Simulation summary

compound & symmetry & case & theory & remark & ¹¹⁵In nuclear quadrupole coupling constant [MHz] & atomic spin population (Voronoi partitioning) [electrons] \\
\hline
bixbyite In2O3 & Ia-3, no. 206 & carbon–vacancy defect pair (CO–VO), charge +1, spin 1/2, about C1 symmetry, nucleus: In with 1 C at 2.11 Å and 4 O at 2.11 to 2.26 Å, 2.11 Å from the atom with the most spin & DD-PBE0 on HSE06 geometries & this charge is never the stable one & -461 & -0.005 \\